First-principles data

We ran DFT (r2SCAN) on PdPtGa2 [#4] and found that its σ_abs/V for a small spherical nanoparticle in water at λ = 400–700 nm is 12 μm²/μm³ and its σ_abs/V for a small spherical nanoparticle in water at λ = 700–1350 nm is 4.8 μm²/μm³.
We ran r2SCAN+U on SrMnSbO6 [P312] and found that its σ_abs/V for a small spherical nanoparticle in water at λ = 400–700 nm is 2.4 μm²/μm³ and its σ_abs/V for a small spherical nanoparticle in water at λ = 700–1350 nm is 8.2 μm²/μm³.